Simulation summary

| crystal | space group | case | method | binding energy of a single interstitial He atom [eV] | volume occupied by a single inserted He atom [Å^3] | He-induced change in net cell magnetic moment (one atom added) [μB] |
|---|---|---|---|---|---|---|
| Ni₂B (dinickel boride) | I4/mcm | interstitial He atom (Heᵢ) | r²SCAN | -5.01 | 6.9 | 0.00 |